rubidium barium platinum oxide (RbBa2PtO4) (space group I4/mmm) was studied in DFT-HSE06, where its theoretical minimum direct band gap equals 1.63 eV.
Within DFT-r2SCAN, MnFe2 intermetallic (space group I41/amd) is found to have a R(450 nm) of 53 %, a R(550 nm) of 61 %, a R(633 nm) of 63 % and a R(650 nm) of 63 %.
Within DFT-r2SCAN, calcium indium bismuth nitride (Ca2InBiN) (space group P4/mmm) is found to have an average volume of calcium atoms by Bader partitioning of 13.9 Å³, an average volume of indium atoms by Bader partitioning of 23.9 Å³, an average volume of bismuth atoms by Bader partitioning of 45.3 Å³ and an average volume of nitrogen atoms by Bader partitioning of 16.9 Å³.
Tl2PbHgCl6 (space group R3) was studied in r2SCAN+rVV10, where its electric field gradient (EFG) Vzz at lead nuclei equals 5.73 ×10²¹ V/m² and its asymmetry parameter of the electric field gradient at Pb equals 0.00.
Within r2SCAN+rVV10, Rb3NaAu2Sb2 (space group Pm) is found to have an electron effective mass m* of 0.36 mₑ.
Within r2SCAN + spin-orbit coupling, Mn2RuIr intermetallic (space group P4/mmm) is found to have a Mn orbital magnetic moment (spin quantization axis along c) of 0.030 μ_B and an orbital contribution to the Mn magnetic moment with spins oriented along the a axis of 0.045 μ_B.
Within r2SCAN+U+rVV10 shifted to the HSE06 gap, cesium cobalt manganese chloride (CsCoMnCl6) (space group C2) is found to have a theoretical absorption threshold measured from the band-gap energy of 0.01 eV, a direct-transition absorption onset at α = 10 × 10⁴ cm⁻¹ of 2.33 eV, an optical absorption coefficient for vertical transitions at a wavelength of 589 nm of 1.4 per μm and an ideal solar cell efficiency for a 0.5 μm thick absorber with direct absorption only of 21.4 %.
Within DFT-r2SCAN, MgTi2Ir3 intermetallic (space group P4/mmm) is found to have a titanium 3d occupation number per atom of 2.8, an occupied Ti 3d band centre relative to EF of -3.34 eV, an iridium 5d occupation number per atom of 8.1 and an occupied Ir 5d band centre relative to EF of -3.50 eV.
Au2TeS (space group Cm) was studied in r2SCAN+rVV10, where its mean Bader charge on gold atoms equals 0.02 e, its mean Bader charge on tellurium atoms equals 0.35 e and its mean Bader charge on sulfur atoms equals -0.39 e.
WCo2Ir intermetallic (space group Cmcm) was studied in DFT-r2SCAN, where its single-crystal elastic constant C44 equals 116 GPa, its single-crystal elastic constant C55 equals 124 GPa and its single-crystal elastic constant C66 equals 163 GPa.
PaS4I (space group P21/m) was studied in r2SCAN+rVV10, where its hole effective mass along the b axis equals 0.74 mₑ, its effective mass of holes at an angle of 4° to [101] equals 2.1 mₑ and its effective mass of holes at an angle of 2° to [10−1] equals 8.8 mₑ.
Within DFT-r2SCAN, Ca2MgSn9 (space group P4/mmm) is found to have a real part of the relative permittivity at 633 nm of -34 and an imaginary part of the dielectric constant at a wavelength of 633 nm of 19.